DFT results

crystal; symmetry; functional; result
AgAuSn2; P4/mmm; GGA-PBEsol; "elastic constant C33 105.8 GPa; elastic constant C44 6.48 GPa; Poisson's ratio (Hill average) 0.472; longitudinal speed of sound in a polycrystal 2.876 km/s; transverse speed of sound in a polycrystal 0.658 km/s; elastic Debye temperature 81.10 K"
Ti6Zn2C; P4/mmm; GGA-PBEsol; "elastic constant C33 211.0 GPa; elastic constant C44 88.61 GPa; Poisson's ratio (Hill average) 0.234; longitudinal speed of sound in a polycrystal 6.881 km/s; transverse speed of sound in a polycrystal 4.053 km/s; elastic Debye temperature 545.3 K"
Sr2IrGaN; P4/mmm; GGA-PBEsol; "elastic constant C33 353.8 GPa; elastic constant C44 34.41 GPa; Drude plasma energy (mean over directions) 5.217 eV; Drude plasma energy (in the basal plane) 4.812 eV; Drude plasma energy (along c) 5.945 eV; resistivity times mean free path, ρλ (mean over directions) 11.68 10⁻¹⁶ Ω m²"
Zr2AgAuZn2; P-6m2; GGA-PBEsol; "elastic constant C33 175.9 GPa; elastic constant C44 35.06 GPa; Poisson's ratio (Hill average) 0.314; longitudinal speed of sound in a polycrystal 4.477 km/s; transverse speed of sound in a polycrystal 2.332 km/s; elastic Debye temperature 300.9 K"
Hf3Zr2S6Se4; P3m1; rVV10; "elastic constant C33 42.86 GPa; elastic constant C44 10.14 GPa; Poisson's ratio (Hill average) 0.239"
SrAuSn2Si; I4mm; GGA-PBEsol; "elastic constant C33 104.5 GPa; elastic constant C44 35.49 GPa; Poisson's ratio (Hill average) 0.341; longitudinal speed of sound in a polycrystal 3.649 km/s; transverse speed of sound in a polycrystal 1.792 km/s; elastic Debye temperature 207.6 K"
Sn2TaSe4Te2; P3m1; rVV10; "elastic constant C33 39.77 GPa; elastic constant C44 7.64 GPa; Poisson's ratio (Hill average) 0.311"
MoNi3; P63/mmc; GGA-PBEsol; "elastic constant C33 452.3 GPa; elastic constant C44 82.85 GPa; Poisson's ratio (Hill average) 0.323; longitudinal speed of sound in a polycrystal 6.308 km/s; transverse speed of sound in a polycrystal 3.229 km/s; elastic Debye temperature 477.4 K"
HfRuTiSi2; I-4m2; HISS; "elastic constant C33 347.8 GPa; elastic constant C44 81.96 GPa; Poisson's ratio (Hill average) 0.325; longitudinal speed of sound in a polycrystal 6.024 km/s; transverse speed of sound in a polycrystal 3.065 km/s; elastic Debye temperature 410.3 K"
Zr3MoCu2; P4/mmm; GGA-PBEsol; "elastic constant C33 159.3 GPa; elastic constant C44 44.47 GPa; Drude plasma energy (mean over directions) 3.912 eV; Drude plasma energy (in the basal plane) 4.130 eV; Drude plasma energy (along c) 3.437 eV; resistivity times mean free path, ρλ (mean over directions) 11.59 10⁻¹⁶ Ω m²"
CuTa2Sb3; P-4m2; DFT-LDA; "elastic constant C33 275.3 GPa; elastic constant C44 89.94 GPa; Poisson's ratio (Hill average) 0.258; longitudinal speed of sound in a polycrystal 4.770 km/s; transverse speed of sound in a polycrystal 2.722 km/s; elastic Debye temperature 337.8 K"
As2SSe2; R-3m; DFT-LDA; "elastic constant C33 46.08 GPa; elastic constant C44 23.50 GPa; Poisson's ratio (Hill average) 0.231; longitudinal speed of sound in a polycrystal 4.074 km/s; transverse speed of sound in a polycrystal 2.411 km/s; elastic Debye temperature 288.5 K"
CuHg2AlS4; I-4; GGA-PBEsol; "elastic constant C33 88.23 GPa; elastic constant C44 33.22 GPa; Poisson's ratio (Hill average) 0.353; longitudinal speed of sound in a polycrystal 4.174 km/s; transverse speed of sound in a polycrystal 1.988 km/s; elastic Debye temperature 239.7 K"
Cs2K2OI2; I4/mmm; GGA-PBEsol; "elastic constant C33 21.71 GPa; elastic constant C44 1.51 GPa; Poisson's ratio (Hill average) 0.324"
ScRh2PtB; P4/mmm; GGA-PBEsol; "elastic constant C33 439.2 GPa; elastic constant C44 63.35 GPa; Poisson's ratio (Hill average) 0.311; longitudinal speed of sound in a polycrystal 5.602 km/s; transverse speed of sound in a polycrystal 2.933 km/s; elastic Debye temperature 406.8 K"
LaIn3Cu4O8; R-3m; GGA-PBEsol; "elastic constant C33 298.7 GPa; elastic constant C44 15.94 GPa; Poisson's ratio (Hill average) 0.383; longitudinal speed of sound in a polycrystal 5.204 km/s; transverse speed of sound in a polycrystal 2.270 km/s; elastic Debye temperature 312.6 K"
ZrTa3Cr8; P-4m2; GGA-PBEsol; "elastic constant C33 345.1 GPa; elastic constant C44 88.96 GPa; Poisson's ratio (Hill average) 0.347; longitudinal speed of sound in a polycrystal 5.786 km/s; transverse speed of sound in a polycrystal 2.800 km/s; elastic Debye temperature 391.5 K"
Sc2ZnAl3; P63/mmc; GGA-PBEsol; "elastic constant C33 169.7 GPa; elastic constant C44 63.40 GPa; Poisson's ratio (Hill average) 0.207; longitudinal speed of sound in a polycrystal 6.908 km/s; transverse speed of sound in a polycrystal 4.198 km/s; elastic Debye temperature 533.6 K"
InAl3P4; I4/mmm; GGA-PBEsol; "elastic constant C33 184.4 GPa; elastic constant C44 28.88 GPa; Poisson's ratio (Hill average) 0.335; longitudinal speed of sound in a polycrystal 6.249 km/s; transverse speed of sound in a polycrystal 3.114 km/s; elastic Debye temperature 403.2 K"
BaPdP; P63/mmc; HSE; "elastic constant C33 113.5 GPa; elastic constant C44 29.56 GPa; Poisson's ratio (Hill average) 0.322; longitudinal speed of sound in a polycrystal 4.205 km/s; transverse speed of sound in a polycrystal 2.156 km/s; elastic Debye temperature 248.2 K"
LaPt2AgSi2; P-3m1; GGA-PBEsol; "elastic constant C33 154.6 GPa; elastic constant C44 50.45 GPa; Drude plasma energy (mean over directions) 5.402 eV; Drude plasma energy (in the basal plane) 6.239 eV; Drude plasma energy (along c) 3.115 eV; resistivity times mean free path, ρλ (mean over directions) 11.14 10⁻¹⁶ Ω m²"
KNaTeBr6; P312; DFT-LDA; "elastic constant C33 23.08 GPa; elastic constant C44 5.53 GPa; Poisson's ratio (Hill average) 0.432; longitudinal speed of sound in a polycrystal 2.375 km/s; transverse speed of sound in a polycrystal 0.823 km/s; elastic Debye temperature 87.55 K"
AgF2H; P63/mmc; GGA-PBEsol; "elastic constant C33 70.47 GPa; elastic constant C44 3.29 GPa; Poisson's ratio (Hill average) 0.473; longitudinal speed of sound in a polycrystal 3.349 km/s"
SrCaPt3Zn; R3m; GGA-PBEsol; "elastic constant C33 189.2 GPa; elastic constant C44 33.94 GPa; Poisson's ratio (Hill average) 0.316; longitudinal speed of sound in a polycrystal 4.001 km/s; transverse speed of sound in a polycrystal 2.074 km/s; elastic Debye temperature 260.5 K"
Ta2BeCo3; R-3m; GGA-PBEsol; "elastic constant C33 426.7 GPa; elastic constant C44 84.46 GPa; Poisson's ratio (Hill average) 0.302; longitudinal speed of sound in a polycrystal 5.608 km/s; transverse speed of sound in a polycrystal 2.986 km/s; elastic Debye temperature 435.6 K"
CaBeZn2O4; I-42m; PBE0; "elastic constant C33 91.92 GPa; elastic constant C44 86.77 GPa; Poisson's ratio (Hill average) 0.334; longitudinal speed of sound in a polycrystal 5.921 km/s; transverse speed of sound in a polycrystal 2.955 km/s; elastic Debye temperature 444.6 K"
SrRhGeSi2; I4mm; GGA-PBEsol; "elastic constant C33 171.2 GPa; elastic constant C44 50.18 GPa; Drude plasma energy (mean over directions) 4.129 eV; Drude plasma energy (in the basal plane) 3.971 eV; Drude plasma energy (along c) 4.428 eV; resistivity times mean free path, ρλ (mean over directions) 17.34 10⁻¹⁶ Ω m²"
Ba2CuO2F2; I4/mmm; HSE; "elastic constant C33 133.2 GPa; elastic constant C44 25.80 GPa; Poisson's ratio (Hill average) 0.300; longitudinal speed of sound in a polycrystal 4.738 km/s; transverse speed of sound in a polycrystal 2.532 km/s; elastic Debye temperature 333.8 K"
ZnRh2NiC; P4/mmm; HISS; "elastic constant C33 392.8 GPa; elastic constant C44 83.13 GPa; Poisson's ratio (Hill average) 0.308; longitudinal speed of sound in a polycrystal 6.360 km/s; transverse speed of sound in a polycrystal 3.347 km/s; elastic Debye temperature 490.6 K"
CsKOsO4; I-4; HISS+SOC; "elastic constant C33 19.46 GPa; elastic constant C44 2.54 GPa; Poisson's ratio (Hill average) 0.378; longitudinal speed of sound in a polycrystal 2.347 km/s; transverse speed of sound in a polycrystal 1.039 km/s; elastic Debye temperature 117.8 K"
RbKNaAs; P63mc; DFT-LDA; "elastic constant C33 31.02 GPa; elastic constant C44 10.12 GPa; Poisson's ratio (Hill average) 0.256; longitudinal speed of sound in a polycrystal 3.439 km/s; transverse speed of sound in a polycrystal 1.970 km/s; elastic Debye temperature 206.6 K"
Y2Ir3Cu; R-3m; GGA-PBEsol; "elastic constant C33 293.6 GPa; elastic constant C44 60.59 GPa; Drude plasma energy (mean over directions) 3.997 eV; Drude plasma energy (in the basal plane) 4.004 eV; Drude plasma energy (along c) 3.984 eV; resistivity times mean free path, ρλ (mean over directions) 11.82 10⁻¹⁶ Ω m²"